Calculated properties

- Al2O3: the α-Al2O3(0001) surface with 2 Al and 2 F added, and 1 O removed, structure eb58ce: DFT (r2SCAN) energy from the start -0.26 eV
- MgO: MgO with 2 B, 1 C and 2 O added, and 2 Mg removed, structure d4c10a: our DFT code (PBEsol) energy from the start 0.66 eV
- ErPt (space group Pnma): DFT (r2SCAN) (remark: 4f levels left out) calculated band gap 0.00 eV
- LaPd2 (space group Fd-3m): DFT (r2SCAN) formation energy -0.81 eV per atom
- PtIn (space group P213): DFT (r2SCAN) calculated band gap 0.00 eV
- NpSbO (space group P4/nmm): DFT (r2SCAN) formation energy -2.18 eV per atom
- Se defect in 6e14 cm⁻³ doped Si of thickness 3 µm: VASP (PBE, one k-point) last level's depth under the conduction edge 0.452 eV, log10 of the dark current -16.6 A/cm²
- KBi2CuS4 (space group R3m): DFT (r2SCAN) net magnetic moment 0.00 μB per atom
- sodium-doped SnS with a dopant concentration of 10^16 cm⁻³, grown at 500 °C and anion share 0: our DFT code (r2SCAN) (remark: in holes, at the solubility limit) log10 of the doping limit per cm³ 20.36
- ZrP2 (space group Pnma), (111) surface: r2SCAN+rVV10 work function 4.32 eV
- demicheleite-(Br) (BiSBr), (101) surface: r2SCAN+rVV10 surface energy 0.24 J/m²
- TcAl6 (space group Cmcm): DFT (r2SCAN) density 3.88 g/cm³, energy above competing phases 14 meV/atom, cohesive energy 4.25 eV/atom, states at Fermi level 0.22 per eV per atom [measured: density = 3.83 g/cm³ (X-ray)]
- Chevrel-phase HgMo6S8: DFT (r2SCAN) net magnetic moment 0.00 μB per atom
- LiBaCuGe(001) surface (space group P21/m): DFT (PBE) surface energy 0.55 J/m²
- Sr3MgV2O9 (space group P-3m1): DFT (r2SCAN) density 5.09 g/cm³, energy above competing phases 92 meV/atom, cohesive energy 5.81 eV/atom
- UAs2 (space group P4/nmm): the Hubbard-I limit (on PBEsol, with multiplets scaled as the lanthanides' are) f ion's valence in the Hubbard-I limit 4, energy to bring an electron from the filled bands into the f shell, in the Hubbard-I limit 0.8 eV